First-principles data

We ran r²SCAN on the N vacancy (V_N) in AlN (charge state +1) (remark: the vacancy's electrons may be shared out unevenly) and found that its Bader charge of Al (one atom 1.9 Å from the defect's centre, the lower in value of 2 sorts there) is 1.81 e, its Bader charge of Al (mean over 2 atoms 1.9 Å from the defect's centre, the higher in value of 2 sorts there) is 1.98 e, its Bader charge of Al (one atom 2.0 Å from the defect's centre) is 2.13 e, its Bader charge of N (mean over 11 atoms 3.1 Å from the defect's centre) is -2.40 e and its Bader charge of Al (one atom 3.1 Å from the defect's centre) is 2.40 e.
We ran r²SCAN on substitutional Ca on the Al site (Ca_Al) in α-Al2O3 (R-3c, no. 167) (charge -1, atom: Al with 6 O at 1.90 to 1.93 Å, 2.9 Å from the defect) and found that its Bader charge of Al (ground state) is 2.51 e and its change in the Bader charge of Al (from the perfect crystal) is 0.00 e.